Calculated properties

Within PBEsol, NiIr5 in P-6m2 is found to have a bulk modulus B0 of 355 GPa.

Au2In in I4/mcm was studied in SevenNet-0 (machine-learned potential), where its GH equals 13.42 GPa, its Young's modulus E in the Hill approximation equals 38.13 GPa, its second-order elastic constant C11 equals 118.2 GPa, its second-order elastic constant C12 equals 96.01 GPa, its second-order elastic constant C13 equals 62.24 GPa and its second-order elastic constant C33 equals 82.52 GPa.

TaNb3V4Al4 in Pmm2 was studied in PBEsol, where its DOS within ~0.4 eV of EF equals 0.871 states/eV per atom.

Within HSE06, Cu3TaSe3Te in R3m is found to have a calculated minimum direct band gap of 2.790 eV.

W2Al2S5O3 in Imm2 was studied in r²SCAN, where its ω_max(Γ) of the simulation cell equals 729.3 cm-1.

Within HSE06, Ba2Sb2O7 in Imma is found to have a volume per atom of 14.7 Å³ per atom.

Within r²SCAN, In3AlSb3As in Pmm2 (remark: doubtful: the gap is so narrow that the bands may be inverted) is found to have an electron band mass of 0.03 m0.

BaSrS2O8 in R-3 (under an applied pressure of 10 GPa) was studied in HSE06+BSE, where its binding energy Eb of the lowest-energy direct exciton equals 1.045 eV, its excitation energy of the lowest-lying bright excitonic state equals 7.560 eV and its n at 589 nm including e–h interaction equals 1.758.

Within r²SCAN, Ag4SSe in P4mm is found to have a volume per atom of 23.5 Å³ per atom.

Within MACE-MPA-0 (machine-learned potential), AgCuHgSnS4 in I-4 (under biaxial strain of +0.5% in the (100) plane) is found to have a strain energy Es of 0.144 meV per atom and a ⟨σ∥⟩ (tension positive) of 0.196 GPa.

Sn2PtSe6 in P-31m (under biaxial strain of +0.75% in the (0001) plane) was studied in rVV10, where its strain energy Es equals 0.918 meV per atom and its ⟨σ∥⟩ (tension positive) equals 0.781 GPa.

CdZn5S3Se3 in P3m1 was studied in PET-OMat-S (machine-learned potential), where its second-order elastic constant C44 equals 23.53 GPa, its ν (Hill average) equals 0.299, its polycrystalline longitudinal sound velocity equals 4.498 km s⁻¹, its transverse elastic wave velocity in the polycrystal equals 2.407 km s⁻¹ and its Debye temperature ΘD from the average sound velocity equals 282.0 K.

Within SevenNet-0 (machine-learned potential), Na2PdClBr3 in Amm2 is found to have a formation energy of -1.18 eV per atom.

Within r²SCAN, MoPt4 in I4/m (-0.5% biaxial strain in the (001) plane) is found to have a lowest zone-center optical phonon frequency (negative if imaginary) of 114.8 cm-1.

Within PBEsol, Ga4AlP3As2 in R3m (under biaxial strain of +3% in the (10-10) plane) is found to have a volume per atom of 22.1 Å³ per atom.

Within PBEsol, Ra2LaRuO6 in Fm-3m (remark: not the ground state) is found to have a bulk modulus B0 of 134 GPa.